Calculated properties

According to HSE06 on r2SCAN geometries, an O atom (neighbours Ga at 1.82 Å (which has 3 O), Zn at 1.95 Å (4 O), In at 2.07 Å (4 O); 2.79 Å from the defect) at an O vacancy (charge +1; the missing O was bonded to 2 In and 1 Ga; nearest metals Ga at 1.7 Å, In at 2.3 Å, In at 2.3 Å, Ga at 3.3 Å and Zn at 3.3 Å) in low-density amorphous structure of InGaZnO<sub>4</sub> at 4.75 grams per cubic centimetre (remark: a learned potential made the glass; this form is never the stable one in HSE06) has an atomic s spin population ρ<sub>s</sub> in the PAW sphere of 0.009 electrons and a l = 1 projected spin population in the atom's PAW augmentation sphere of 0.037 electrons.

According to LAK on r2SCAN geometries, an O atom (neighbours Ga at 1.83 Å (which has 3 O), Ga at 1.89 Å (3 O), Ga at 2.01 Å (6 O); 2.16 Å from the defect) at an O vacancy holding one H (charge 0; as H on metal; the missing O was bonded to 3 Ga; nearest metals Ga at 1.4 Å, Ga at 1.8 Å, Ga at 2.6 Å, Ga at 3.4 Å and Ga at 3.5 Å) in Ga<sub>2</sub>O<sub>3</sub> (amorphous) (remark: a learned potential made the glass; this form is never the stable one in HSE06) has an atomic s spin population ρ<sub>s</sub> in the PAW sphere of 0.005 electrons and a l = 1 projected spin population in the atom's PAW augmentation sphere of 0.069 electrons.

At the LAK on r2SCAN geometries level, a Ga atom (neighbours O at 1.82, 1.88 and 1.89 Å; nearest metal Zn at 3.16 Å; 1.81 Å from the defect) with the most spin in its sphere at an O vacancy (charge +1; the missing O was bonded to 2 Ga and 1 Zn; nearest metals Ga at 1.8 Å, Zn at 2.1 Å, Ga at 2.6 Å, Zn at 3.2 Å and Ga at 3.5 Å) in amorphous ternary oxide containing gallium and zinc in a mole ratio of 1 to 1 (remark: a learned potential made the glass; this form is never the stable one in HSE06) shows an atomic s spin population ρ<sub>s</sub> in the PAW sphere of 0.119 electrons, a l = 1 projected spin population in the atom's PAW augmentation sphere of 0.112 electrons and a spin-up minus spin-down d occupation in the atom's PAW sphere of 0.003 electrons.

At the LAK on r2SCAN geometries level, a Ga atom (neighbours O at 1.83, 1.83, 1.86 and 1.93 Å; nearest metal In at 2.95 Å; 4.88 Å from the defect) at an O vacancy (charge +1; the missing O was bonded to 1 In, 1 Ga and 1 Zn; nearest metals In at 2.2 Å, Ga at 2.5 Å, Zn at 2.6 Å, Zn at 2.7 Å and In at 3.4 Å) in amorphous In-Ga-Zn oxide (In:Ga:Zn = 3:2:1) (remark: a learned potential made the glass; it may ionize in a larger cell; this form is never the stable one in HSE06) shows an atomic s spin population ρ<sub>s</sub> in the PAW sphere of 0.007 electrons, a l = 1 projected spin population in the atom's PAW augmentation sphere of 0.003 electrons and a spin-up minus spin-down d occupation in the atom's PAW sphere of 0.001 electrons.

According to LAK on r2SCAN geometries, an O atom (neighbours Ga at 1.87 Å (which has 3 O), Zn at 2.01 Å (4 O), Zn at 2.01 Å (4 O), In at 2.14 Å (6 O); 2.82 Å from the defect) at an O vacancy (charge +1; the missing O was bonded to 2 Ga and 1 Zn; nearest metals Ga at 1.5 Å, Ga at 1.8 Å, Zn at 2.0 Å, In at 3.2 Å and Zn at 3.2 Å) in a-In–Ga–Zn–O with cation ratio In:Ga:Zn = 1:1:2 (remark: a learned potential made the glass; the structure isn't a minimum in HSE06; this form is never the stable one in HSE06) has an atomic s spin population ρ<sub>s</sub> in the PAW sphere of 0.004 electrons and a l = 1 projected spin population in the atom's PAW augmentation sphere of 0.065 electrons.

At the r2SCAN level, an O atom (neighbours Zn at 1.87 Å (which has 3 O), Zn at 2.01 Å (4 O), In at 2.16 Å (5 O), In at 2.34 Å (6 O); 3.56 Å from the defect) at an O vacancy (charge +1; the missing O was bonded to 2 In, 1 Ga and 1 Zn; nearest metals Ga at 1.8 Å, Zn at 2.0 Å, In at 2.5 Å, In at 3.0 Å and Ga at 3.5 Å) in a-In–Ga–Zn–O with cation ratio In:Ga:Zn = 5:1:3 (remark: a learned potential made the glass; this form is never the stable one in HSE06) shows an atomic s spin population ρ<sub>s</sub> in the PAW sphere of 0.003 electrons and a l = 1 projected spin population in the atom's PAW augmentation sphere of 0.062 electrons.

At the LAK on r2SCAN geometries level, an O atom (neighbours Ga at 1.81 Å (which has 4 O), Ga at 1.84 Å (4 O), Ga at 2.12 Å (5 O); H at 2.09 Å; 2.09 Å from the defect) at interstitial H (charge 0; as H on metal; nearest metals Ga at 2.0 Å, Ga at 2.1 Å, Ga at 2.3 Å, Ga at 2.5 Å and Ga at 3.0 Å) in amorphous ternary oxide containing gallium and zinc in a mole ratio of 5 to 1 (remark: a learned potential made the glass; this form is never the stable one in HSE06) shows an atomic s spin population ρ<sub>s</sub> in the PAW sphere of 0.007 electrons and a l = 1 projected spin population in the atom's PAW augmentation sphere of 0.140 electrons.

According to HSE06 on r2SCAN geometries, an O atom (neighbours Ga at 1.83 Å (which has 3 O), Zn at 1.99 Å (4 O), Zn at 2.06 Å (4 O), Zn at 2.11 Å (4 O); 3.25 Å from the defect) at an O vacancy (charge +1; the missing O was bonded to 1 Ga and 3 Zn; nearest metals Ga at 1.8 Å, Zn at 2.3 Å, Zn at 2.3 Å, Zn at 2.4 Å and Zn at 3.5 Å) in amorphous ternary oxide containing gallium and zinc in a mole ratio of 1 to 5 (remark: a learned potential made the glass; this form is never the stable one in HSE06) has an atomic s spin population ρ<sub>s</sub> in the PAW sphere of 0.003 electrons and a l = 1 projected spin population in the atom's PAW augmentation sphere of 0.038 electrons.

According to HSE06 on r2SCAN geometries, an In atom (neighbours O at 2.05, 2.08, 2.14 and 2.28 Å; nearest metal Ga at 2.87 Å; 5.02 Å from the defect) at an O vacancy holding one H (charge 0; as H on metal; the missing O was bonded to 2 Ga and 1 Zn; nearest metals Ga at 1.9 Å, Zn at 1.9 Å, Ga at 2.5 Å, Ga at 3.2 Å and In at 3.4 Å) in a-In–Ga–Zn–O with cation ratio In:Ga:Zn = 1:3:2 (remark: a learned potential made the glass; this form is never the stable one in HSE06) has an atomic s spin population ρ<sub>s</sub> in the PAW sphere of 0.077 electrons, a l = 1 projected spin population in the atom's PAW augmentation sphere of 0.042 electrons and a spin-up minus spin-down d occupation in the atom's PAW sphere of 0.018 electrons.

According to r2SCAN, an In atom (neighbours O at 2.09, 2.12, 2.18, 2.19 and 2.26 Å; nearest metal Ga at 3.09 Å; 4.0 Å from the defect) at an O vacancy (charge +1; the missing O was bonded to 1 In, 2 Ga and 1 Zn; nearest metals Ga at 1.8 Å, Ga at 2.3 Å, In at 2.3 Å, Zn at 2.8 Å and Ga at 3.4 Å) in a-In–Ga–Zn–O with cation ratio In:Ga:Zn = 2:3:1 (remark: a learned potential made the glass; this form is never the stable one in HSE06) has an atomic s spin population ρ<sub>s</sub> in the PAW sphere of 0.002 electrons, a l = 1 projected spin population in the atom's PAW augmentation sphere of 0.000 electrons and a spin-up minus spin-down d occupation in the atom's PAW sphere of 0.000 electrons.

According to LAK on r2SCAN geometries, an In atom (neighbours O at 2.10, 2.13, 2.17, 2.18 and 2.20 Å; nearest metal Ga at 3.06 Å; 5.06 Å from the defect) at an O vacancy (charge +1; the missing O was bonded to 1 Ga and 2 Zn; nearest metals Zn at 1.8 Å, Ga at 1.8 Å, Ga at 2.8 Å, Zn at 2.9 Å and Zn at 3.4 Å) in a-In–Ga–Zn–O with cation ratio In:Ga:Zn = 1:3:6 (remark: a learned potential made the glass; it may ionize in a larger cell; this form is never the stable one in HSE06) has an atomic s spin population ρ<sub>s</sub> in the PAW sphere of 0.003 electrons, a l = 1 projected spin population in the atom's PAW augmentation sphere of 0.001 electrons and a spin-up minus spin-down d occupation in the atom's PAW sphere of 0.000 electrons.

According to r2SCAN, an In atom (neighbours O at 2.10, 2.14, 2.20, 2.23 and 2.25 Å; nearest metal In at 3.07 Å; 3.64 Å from the defect) at interstitial H (charge 0; as H on metal; nearest metals Zn at 1.7 Å, Zn at 2.4 Å, In at 2.8 Å, In at 3.1 Å and Zn at 3.2 Å) in amorphous ternary oxide containing indium and zinc in a mole ratio of 2 to 1 (remark: a learned potential made the glass; the structure isn't a minimum in HSE06; this form is never the stable one in HSE06) has an atomic s spin population ρ<sub>s</sub> in the PAW sphere of -0.001 electrons, a l = 1 projected spin population in the atom's PAW augmentation sphere of 0.000 electrons and a spin-up minus spin-down d occupation in the atom's PAW sphere of 0.000 electrons.

According to r2SCAN, a Ga atom (neighbours O at 1.88, 1.92, 1.96, 1.97 and 1.98 Å; nearest metal Ga at 2.87 Å; 4.31 Å from the defect) at an O vacancy (charge +1; the missing O was bonded to 3 In; nearest metals In at 2.0 Å, In at 2.2 Å, In at 2.8 Å, Ga at 3.3 Å and Ga at 3.9 Å) in amorphous In-Ga-Zn oxide (In:Ga:Zn = 1:2:1) (remark: a learned potential made the glass; this form is never the stable one in HSE06) has an atomic s spin population ρ<sub>s</sub> in the PAW sphere of 0.004 electrons, a l = 1 projected spin population in the atom's PAW augmentation sphere of 0.000 electrons and a spin-up minus spin-down d occupation in the atom's PAW sphere of 0.001 electrons.

At the LAK on r2SCAN geometries level, a Zn atom (neighbours O at 1.87, 1.90 and 2.03 Å; nearest metal In at 2.80 Å; 1.8 Å from the defect) at an O vacancy (charge +1; the missing O was bonded to 1 In and 2 Zn; nearest metals Zn at 1.8 Å, In at 2.0 Å, Zn at 2.3 Å, Zn at 3.4 Å and Zn at 3.5 Å) in amorphous ternary oxide containing indium and zinc in a mole ratio of 1 to 1 (remark: a learned potential made the glass; this form is never the stable one in HSE06) shows an atomic s spin population ρ<sub>s</sub> in the PAW sphere of 0.026 electrons, a l = 1 projected spin population in the atom's PAW augmentation sphere of 0.046 electrons and a spin-up minus spin-down d occupation in the atom's PAW sphere of 0.016 electrons.

At the r2SCAN level, a Ga atom (neighbours O at 1.83, 1.83 and 1.86 Å; nearest metal Ga at 3.09 Å; 1.72 Å from the defect) at an O vacancy (charge +1; the missing O was bonded to 1 In and 2 Ga; nearest metals Ga at 1.7 Å, In at 1.9 Å, Ga at 2.6 Å, Ga at 3.3 Å and In at 3.4 Å) in amorphous ternary oxide containing indium and gallium in a mole ratio of 1 to 1 (remark: a learned potential made the glass; this form is never the stable one in HSE06) shows an atomic s spin population ρ<sub>s</sub> in the PAW sphere of 0.043 electrons, a l = 1 projected spin population in the atom's PAW augmentation sphere of 0.077 electrons and a spin-up minus spin-down d occupation in the atom's PAW sphere of 0.012 electrons.

According to LAK on r2SCAN geometries, an In atom (neighbours O at 2.17, 2.18, 2.20, 2.24 and 2.26 Å; nearest metal In at 3.17 Å; 1.98 Å from the defect) at an O vacancy (charge +1; the missing O was bonded to 3 In; nearest metals In at 1.9 Å, In at 2.0 Å, In at 2.9 Å, In at 3.6 Å and In at 3.7 Å) in In<sub>2</sub>O<sub>3</sub> (amorphous) (remark: a learned potential made the glass; it may ionize in a larger cell; this form is never the stable one in HSE06) has an atomic s spin population ρ<sub>s</sub> in the PAW sphere of 0.049 electrons, a l = 1 projected spin population in the atom's PAW augmentation sphere of 0.035 electrons and a spin-up minus spin-down d occupation in the atom's PAW sphere of 0.006 electrons.

At the HSE06 on r2SCAN geometries level, a Zn atom (neighbours O at 1.95, 2.10 and 2.16 Å; nearest metal Ga at 2.85 Å; 3.02 Å from the defect) with the most spin in its sphere at an O vacancy holding one H (charge 0; as H on metal; the missing O was bonded to 1 Ga and 3 Zn; nearest metals Ga at 1.8 Å, Zn at 2.1 Å, Zn at 2.2 Å, Zn at 3.0 Å and Ga at 3.3 Å) in amorphous ternary oxide containing gallium and zinc in a mole ratio of 1 to 2 (remark: a learned potential made the glass; this form is never the stable one in HSE06) shows an atomic s spin population ρ<sub>s</sub> in the PAW sphere of 0.153 electrons, a l = 1 projected spin population in the atom's PAW augmentation sphere of 0.071 electrons and a spin-up minus spin-down d occupation in the atom's PAW sphere of -0.008 electrons.

According to HSE06 on r2SCAN geometries, a Zn atom (neighbours O at 1.95, 1.96 and 1.96 Å; nearest metal Ga at 2.89 Å; 1.72 Å from the defect) at an O vacancy holding one H (charge 0; as H on metal; the missing O was bonded to 3 In and 1 Ga; nearest metals Zn at 1.7 Å, Ga at 1.8 Å, In at 2.5 Å, Zn at 2.9 Å and Zn at 3.5 Å) in a-In–Ga–Zn–O with cation ratio In:Ga:Zn = 3:1:2 (remark: a learned potential made the glass; this form is never the stable one in HSE06) has an atomic s spin population ρ<sub>s</sub> in the PAW sphere of 0.038 electrons, a l = 1 projected spin population in the atom's PAW augmentation sphere of 0.043 electrons and a spin-up minus spin-down d occupation in the atom's PAW sphere of 0.008 electrons.